Computed values

Within r²SCAN, an O atom (bonded to 2 In and 2 Zn; 3.53 Å from the defect) at an O vacancy holding one H (charge +1; as H on metal; the missing O was bonded to 3 In; nearest metals In at 1.9 Å, In at 2.2 Å, In at 2.3 Å, Ga at 2.9 Å and Ga at 3.5 Å) in amorphous phase of InGaZnO4 (3 K/ps quench) (remark: not checked against measurements; a learned potential made the glass; without the cell's charged background, about 0.2 eV higher per unit of positive charge; with the core hole its sign may differ) is found to have an initial-state O 1s core-level shift (CLS) from the mean O binding energy in the defect-free film of 0.47 eV and an initial-state O 1s core-level binding energy shift relative to the same atom in the defect-free structure of 0.10 eV.